Calculated properties

Calculations on Te at the Bi position (Te_Bi) (site 1 of 2) in BiAs₂S₄ in P1 (1/4 substitution) with PBEsol+D3(BJ) (remark: doubtful: it includes the strain energy of another functional's geometry) yield a substitution energy of 2.04 eV. With DFT-PBEsol, we obtain for Cu at the Al position (Cu_Al) in alpha2-Ti₃Al (1/12 substitution) (remark: doubtful) a substitution energy of 1.35 eV. With PET-MAD-S 1.6 (machine-learned potential), we obtain for Tl at the Al position (Tl_Al) in Sr₃Ga₂Al₂ in C2/m (1/8 substitution) a substitution energy of -0.14 eV. With PET-OMAD-S (machine-learned potential), we obtain for Cd at the In position (Cd_In) in InSeS in P2₁/c (1/8 substitution) a substitution energy of 0.72 eV. With PET-OMat-S (machine-learned potential), we obtain for Au at the Cu position (Au_Cu) in SrCuGa₂Al in I4̄m2 (1/5 substitution) a substitution energy of -0.77 eV. Calculations on Sb at the P position (Sb_P) in CsPO₂H₂ in Pnma (1/8 substitution) with AM05 (remark: doubtful: it includes the strain energy of another functional's geometry) yield a substitution energy of 4.16 eV. With optB88-vdW, we obtain for Hf at the Ca position (Hf_Ca) (next to 3 Ba, 1 Ca and 4 Sr) in Ba₂Sr₂Ca₃ in R3̄m (1/12 substitution) a substitution energy of 2.22 eV. Calculations on Na at the K position (Na_K) in RbKMg₂H₆ in P4/mmm (1/4 substitution) with PET-OMat-S+D3(BJ) (machine-learned potential) yield a substitution energy of 0.50 eV. Calculations on Mg at the Ag position (Mg_Ag) (next to 10 Ag and 2 Sn) in Ag₅Sn in R32 (1/20 substitution) with PET-MAD-S 1.6 (machine-learned potential) yield a substitution energy of -0.47 eV. Calculations on W at the Bi position (W_Bi) in PtBiSe in P2₁3 (1/8 substitution) with vdW-DF-cx (remark: doubtful: it includes the strain energy of another functional's geometry) yield a substitution energy of 2.85 eV. Calculations on Ca at the K position (Ca_K) in KNa₄I₅ in Immm (1/5 substitution) with DFT-PBEsol (remark: doubtful) yield a substitution energy of 1.16 eV. With r2SCAN+SOC, we obtain for Mg at the Ca position (Mg_Ca) in Ca₂PdCuP₂ in P6̄m2 (1/18 substitution) (remark: doubtful: it includes the strain energy of another functional's geometry) a substitution energy of 1.81 eV. Calculations on Al at the Mg position (Al_Mg) in CaMg₄Pd₂ in P4₂/mnm (1/16 substitution) with DFT-r2SCAN yield a substitution energy of -0.46 eV. With DFT-r2SCAN, we obtain for Nb at the Se position (Nb_Se) in beta-InSe (1/16 substitution) (remark: doubtful: it includes the strain energy of another functional's geometry) a substitution energy of 4.79 eV. With DFT-r2SCAN, we obtain for Bi at the Cu position (Bi_Cu) in černýite (Cu₂CdSnS₄) (1/8 substitution) a substitution energy of 2.42 eV. With MACE-MPA-0 (machine-learned potential), we obtain for Ir at the Ta position (Ir_Ta) in gamma-Ba₄Ta₂O₉ in P6₃/m (1/4 substitution) a substitution energy of 8.31 eV.